Simulation summary

When the band of the O-H stretch of weakly hydrogen-bonded OH bonded to Si (the higher in wavenumber of 2 such; 4 modes per cell) on α-cristobalite SiO2(101) surface with 4.9 single silanol groups per nm² (1.6 nm² per periodic cell) is calculated with HSE06-D3(BJ), the mean length of the stretching bonds is 0.960 Å.